Simulation summary

Task: estimate the r2SCAN+rVV10 result for MgAlCrS4 (Imma).
Answer: energy of formation -1.33 eV per atom

Q: What does r2SCAN+rVV10 give for Cu₂GeSeS₂ (#44)?
A: The energy of formation is -0.38 eV per atom.

Task: estimate the r2SCAN+rVV10 result for SrPb₂Bi (#123).
Answer: energy of formation -0.48 eV per atom

Q: What does HSE06 give for SrCa2O3 (P-3m1)?
A: The energy of formation is -2.90 eV per atom.

Task: estimate the r²SCAN result for double perovskite Ba₂ZnWO₆.
Answer: energy of formation -2.71 eV per atom

Q: What does r2SCAN+rVV10 give for Ag₄AlF₇ (#12)?
A: The energy of formation is -2.05 eV per atom.

Q: What does r²SCAN give for Sr₂Rh₃Zn (#166)?
A: The energy of formation is -0.36 eV per atom.

Task: estimate the r²SCAN result for Sc₂ZrN₃ (#139).
Answer: energy of formation -2.14 eV per atom

Task: estimate the HSE06 result for ZnHfO₃ (#167).
Answer: energy of formation -2.72 eV per atom

Task: estimate the r2SCAN+rVV10 result for MoO₃-II (#11).
Answer: energy of formation -2.07 eV per atom
In experiments on MoO3 (MoO3 type, Pnma), the formation enthalpy is -745.6 kJ/mol (298 K).

Q: What does r²SCAN give for ScMoO₄ (#60)?
A: The energy of formation is -2.81 eV per atom.

Q: What does r²SCAN give for Ba₄SrHf₅O₁₅ (#166)?
A: The energy of formation is -3.64 eV per atom.

Q: What does r²SCAN give for orthorhombic MnNiSi?
A: The energy of formation is -0.53 eV per atom.

Task: estimate the r²SCAN result for Mn₂Pt₅Ge (#55).
Answer: energy of formation -0.58 eV per atom

Q: What does r²SCAN give for Ti₂Sn (#194)?
A: The energy of formation is -0.37 eV per atom.

Q: What does r²SCAN give for Zr₇TaN₈ (#225)?
A: The energy of formation is -1.82 eV per atom.

Q: What does r²SCAN give for Ba4Cu (Cmce)?
A: The energy of formation is 0.01 eV per atom.

Q: What does r²SCAN give for Mg3BeTe4 (P-43m)?
A: The energy of formation is -0.87 eV per atom.

Q: What does HSE06 give for LaYTa₂(PO₄)₄(SO₄)₂ (#1)?
A: The energy of formation is -2.51 eV per atom.

Q: What does r²SCAN give for Na₂Au (#140)?
A: The energy of formation is -0.28 eV per atom.

Task: estimate the r²SCAN result for Ca3Al8OsO16 (P1).
Answer: energy of formation -3.03 eV per atom

Task: estimate the r2SCAN+rVV10 result for Mg₄HgS₅ (#82).
Answer: energy of formation -1.36 eV per atom

Task: estimate the HSE06+D3 result for MgBeTe2 (I-42d).
Answer: energy of formation -0.67 eV per atom

Task: estimate the r²SCAN result for HfRuGe (P-62m).
Answer: energy of formation -0.81 eV per atom